Crystal & Symmetry & expt. & Method & Result \\
\hline
MoO3·H2O & P-1 & density = 3.4 g/cm³ (triclinic) & r2SCAN+rVV10 & ρ 3.54 g cm⁻³; formation energy ΔEcp relative to the most competing phases 23 meV per atom; cohesive energy Ec 4.79 eV atom⁻¹ \\
hexagonal CaPtGe & P-6m2, No. 187 & - & DFT (PBEsol) & ρ 8.39 g cm⁻³; electronic density of states at the Fermi level N(EF) 0.47 per eV per atom \\
orthorhombic silver(I) nitrite & Imm2, No. 44 & density = 4.453 g/cm³ & DFT (r2SCAN) & ρ 4.76 g cm⁻³; formation energy ΔEcp relative to the most competing phases 102 meV per atom; cohesive energy Ec 3.49 eV atom⁻¹ \\
monoclinic K2Ta3Br9 & C2/m, No. 12 & - & r2SCAN+rVV10 & ρ 5.53 g cm⁻³; formation energy ΔEcp relative to the most competing phases -13 meV per atom; cohesive energy Ec 4.18 eV atom⁻¹ \\
orthorhombic RaBaBi & Imm2, No. 44 & - & r2SCAN+rVV10 & ρ 6.80 g cm⁻³; cohesive energy Ec 3.08 eV atom⁻¹ \\
Be3B2C4N4 & C2 & - & r2SCAN+rVV10 & ρ 1.68 g cm⁻³; formation energy ΔEcp relative to the most competing phases 962 meV per atom; cohesive energy Ec 5.67 eV atom⁻¹ \\
KZnH3 & Pm-3m & - & DFT (r2SCAN) & ρ 3.22 g cm⁻³; formation energy ΔEcp relative to the most competing phases 107 meV per atom; cohesive energy Ec 1.99 eV atom⁻¹; electronic density of states at the Fermi level N(EF) 0.05 per eV per atom \\
orthorhombic TiMo2B4 & Immm, No. 71 & - & DFT (r2SCAN) & ρ 7.06 g cm⁻³; formation energy ΔEcp relative to the most competing phases 25 meV per atom; cohesive energy Ec 6.57 eV atom⁻¹; electronic density of states at the Fermi level N(EF) 0.36 per eV per atom \\